Computed values

1. t-phase Hf0.5Zr0.5O2 (P42/nmc) with 6.25% Al (cation-site basis) and 1.56% compensating O vacancies (O-site basis), 0 GPa, Hf15Zr15Al2O63 quasirandom supercell, single configuration: r²SCAN+rVV10 (remark: the tetragonal cell is distorted, and is tetragonal only on average; the cell is held, and may deform if free) effective polar phonon frequency 201 cm-1
2. tetragonal (P42/nmc) ZrO2 with Sc on 9.38% of the cation sites and V on 9.38% of the cation sites, stress-free, one quasi-random Zr26Sc3V3O64 cell: r²SCAN+rVV10 (remark: the cell is held, and may deform if free) effective polar phonon frequency 233 cm-1